Calculated properties

ωB97X-D3(BJ) run on protonolysis reaction Ta(CH3)3Cl2(g) + HBr(g) → Ta(CH3)2BrCl2(g) + CH4(g) finished: Ta-C distance (reacting bond in the first reactant) = 2.14 Å, Ta-C Mayer bond order (reacting bond in the first reactant) = 1.10, Hirshfeld charge on the Ta in the first reactant = 0.68 e, H-Br distance (reacting bond in the second reactant) = 1.42 Å, H-Br Mayer bond order (reacting bond in the second reactant) = 0.99